{"formula": "LuOsSi3", "sg": "#107", "xc": "DFT (r2SCAN)", "shear modulus G [GPa]": 52, "E [GPa]": 138}
{"formula": "Li2CuSb", "sg": "#216", "xc": "DFT (r2SCAN)", "shear modulus G [GPa]": 39, "E [GPa]": 96}
{"formula": "BaThIr2Si6", "sg": "#99", "xc": "DFT (r2SCAN)", "shear modulus G [GPa]": 68, "E [GPa]": 172}
{"formula": "As2TeSe2", "sg": "#12", "xc": "r2SCAN+rVV10", "shear modulus G [GPa]": 18, "E [GPa]": 45}